Simulation summary

In experiments on BaTiO3 (P4mm), the electron mass is 6.5 m_e (n-type).
Q: What does r²SCAN give for BTO (BaTiO3) (I4/m, no. 87) (+1% isotropic strain within the (001) plane)?
A: The electron effective mass is 3.41 m_e.

Task: estimate the GGA-PBEsol result for MgZnSSe (P3m1, no. 156).
Answer: electron effective mass 0.15 m_e

Q: What does rev-vdW-DF2 give for h-BN (P63/mmc) (+2.25% shear strain between [11-20] and [1-100])?
A: The electron effective mass is 0.53 m_e.

Task: estimate the LDA+SOC result for RbAu3Se2 (P-3m1) (+2.4% biaxial strain in the (0001) plane).
Answer: electron effective mass 0.30 m_e

Q: What does GGA-PBEsol give for SnSi7C8 (Cm) (-1% biaxial strain in the (001) plane)?
A: The electron effective mass is 0.29 m_e.

Task: estimate the GLLB-SC result for Si2CO6 (C2, no. 5) (-1.5% isotropic strain within the (001) plane).
Answer: electron effective mass 0.55 m_e

Q: What does GGA-PBEsol give for huanzalaite (magnesium tungsten oxide) (-2% isotropic strain within the (010) plane)?
A: The electron effective mass is 1.84 m_e.

Experiment gives SiO2 (amorphous) an electron mass of 0.5 m_e (film, tunnelling effective mass, thermally grown thin oxide, Fowler-Nordheim tunnelling).
Q: What does PBEsol+D3(BJ) give for α-cristobalite silicon dioxide (P41212, no. 92)?
A: The electron effective mass is 0.54 m_e.